First-principles data

Formula	Symmetry	Theory	Pressure coefficient of the mean refractive index [10⁻³ per GPa]	Largest longitudinal-mode acousto-optic figure of merit [10⁻¹⁵ s³/kg]	Maximum Brillouin figure of merit n⁷p²/(ρv) [10⁻⁹ m² s/kg]
trigonal C2Ca3N4O	P-3m1	r²SCAN	4.07	1.48	453.3